Simulation summary

| Compound | Symmetry | System | Theory | Remark | Result |
|---|---|---|---|---|---|
| LiSmTe$_{2}$ (lithium samarium telluride) | #166 | - | GGA-PBEsol | - | average DOS within approximately ±0.4 eV of the Fermi level 2.101 states/eV per atom; spin polarization around the Fermi energy 86.87 %; maximum spin magnetic moment on a single atom 5.292 μB |
| Cd$_{4}$ZnHgS$_{6}$ (cadmium zinc mercury sulfide) | #8 | - | GGA-PBEsol | - | m$_{h}$* (harmonic average over directions) 0.258 m_e; polycrystalline shear modulus in the Voigt-Reuss-Hill approximation 19.26 GPa; aggregate Young's modulus Y (VRH) 52.49 GPa; highest Γ-point phonon frequency of the simulation cell 304.1 1/cm; median optical transition energy 5.236 eV; energy relative to the composition-weighted average of Cd$_{2}$HgS$_{3}$ and Cd$_{2}$ZnS$_{3}$ in their Imm2 forms 2.299 meV/atom |
| Ga3AlTeSe3 | P3m1 | neutral Al vacancy (next to 1 Ga and 3 Te), 64-atom cell, from the pure elements | rVV10 | - | defect formation enthalpy ΔH$_{f}$ 1.9 eV |
| intermetallic PtNiZn$_{3}$ | #15 | - | r²SCAN | - | shortest nearest-neighbor distance 2.568 Å |
| intermetallic ZrRhAl$_{2}$ | #123 | Sn$_\text{Al}$ defect, 1 out of 16 | GGA-PBEsol | - | substitutional energy 0.7 eV |
| NaCuF$_{3}$ (sodium copper fluoride) | #62 | (001) slab, slab thickness = 10.7 Å | HSE12s | - | valence band maximum below the vacuum level 8.8 eV |
| intermetallic Sc$_{8}$Ta | #139 | Sc$_\text{i}^{×}$ defect, 27-site supercell, μ_Ta at the Ta-rich limit | r2SCAN+SOC | doubtful: it includes the strain energy of another functional's geometry | defect formation enthalpy ΔH$_{f}$ 2.3 eV |
| (11$\bar{2}$0) intermetallic Co$_{2}$PdNi$_{5}$ surface | #160 | slab thickness = 6.3 Å | r²SCAN | - | surface formation energy 2.2 J/m2 |
| intermetallic La$_{4}$PtCu$_{3}$ | #25 | - | GGA-PBEsol | - | bulk modulus K 59 GPa |
| CsAuSe$_{3}$ (cesium gold selenide) | #15 | (001) slab, slab thickness = 10.6 Å | r²SCAN | - | calculated VBM–CBM gap 1.8 eV |
| V5Ga3 | I-4m2 | neutral V vacancy (next to 6 Ga and 6 V), 32-atom cell, V-rich | HSE | doubtful: it includes the strain energy of another functional's geometry | defect formation enthalpy ΔH$_{f}$ 2.1 eV |
| AuCuZn2 | Pmmn | (100) surface, 11.0 Å film | PET-OMAD-S (machine-learned potential) | - | surface formation energy 1.0 J/m2 |
| Y$_{5}$Ge$_{3}$C | #193 | Zn$_\text{Ge}$ defect, 1 out of 12 | r²SCAN | - | a-axis lattice constant 8.481 Å; unit-cell edge length c 6.510 Å; ⟨d⟩ from the doped site to its 7 NNs 3.123 Å; change in cell volume per atom 0.286 % |
| (10$\bar{1}$0) intermetallic La$_{3}$Pd$_{2}$NiSn$_{3}$ surface | #189 | slab thickness = 6.6 Å | GGA-PBEsol | - | average DOS within approximately ±0.2 eV of the Fermi level 0.842 states/eV per atom |
| Ti$_{3}$Ta$_{3}$Si$_{4}$ (titanium tantalum silicide) | #5 | V$_\text{Ti}^{×}$ defect (site 2 of 2), calculated in a cell of 30 atoms | HSEsol | - | average DOS within approximately ±0.4 eV of the Fermi level 0.345 states/eV per atom |
| (110) intermetallic MgSc$_{2}$Zn surface | #99 | slab thickness = 11.1 Å | HSE | - | workfunction 3.3 eV |
| Nb5W4 | I4/mmm | Zr substituting for Nb (8-fold site), 1 in 15 | AM05 | doubtful: it includes the strain energy of another functional's geometry | substitutional energy 0.5 eV |
| CsCl$_{2}$ (cesium chloride) | #139 | Sr$_\text{Cs}$ defect, 1 out of 10 | HSE | doubtful: the cell's symmetry or starting geometry may have kept it from a lower structure | ⟨d⟩ from the doped site to its 9 NNs 3.525 Å |
| V$_{3}$Mo$_{5}$N$_{8}$ (vanadium molybdenum nitride) | #10 | v$_\text{N}^{×}$ defect (site 3 of 4), calculated in a cell of 32 atoms | GGA-PBEsol | - | average DOS within approximately ±0.4 eV of the Fermi level 0.436 states/eV per atom |
| intermetallic SrAl$_{12}$ | #139 | V$_\text{Sr}^{×}$ defect, calculated in a cell of 52 atoms | HISS | - | average DOS within approximately ±0.4 eV of the Fermi level 0.342 states/eV per atom |
| AgCu2 | - | (11-20) film, about 8 Å thick ({211} on the underlying cubic axes), with Al for the outermost Ag | HSE | - | calculated VBM–CBM gap 0.0 eV |
| ScBiSe$_{3}$ (scandium bismuth selenide) | #11 | (100) slab, slab thickness = 13.0 Å | LDA | - | valence band maximum below the vacuum level 6.2 eV |
| intermetallic LaAg$_{9}$Zn$_{3}$ | #2 | Zn$_\text{i}^{×}$ defect, 26-atom cell, chemical potentials of the pure elements | GGA-PBEsol | - | defect formation enthalpy ΔH$_{f}$ 1.3 eV |
| intermetallic Sr$_{3}$CuSn$_{3}$ | #2 | Ba$_\text{Sr}$ defect (14-fold site), 1 out of 12 | GGA-PBEsol | - | average DOS within approximately ±0.4 eV of the Fermi level 0.387 states/eV per atom |